Calculations on GeSi3 (P2/m) with GFN1-xTB (tight binding) yield a lowest q = 0 optical phonon frequency ν_opt (minus sign if imaginary) of 67.76 cm^-1.